Simulation summary

Pt₇Pd (Fm3̄m, No. 225), Ag_{Pt} (next to 12 Pt), 1/28 substitution by r2SCAN+SOC → substitution energy 0.24 eV
CsYZnTe₃ (Cmcm, No. 63), As_{Te} (6-fold site), 1/18 substitution by BEEF-vdW (remark: doubtful: it includes the strain energy of another functional's geometry) → substitution energy 1.69 eV
Ba₆Ga₅N (R3̄c, No. 167), Sn_{Ga} (4-fold site), 1/10 substitution by DFT (PBEsol) → substitution energy -0.38 eV
AgAlTe2 (I-42d), Ga substituting for Ag, 1 in 8 by r2SCAN+D3(BJ)-ATM (remark: doubtful: it includes the strain energy of another functional's geometry) → substitution energy 1.25 eV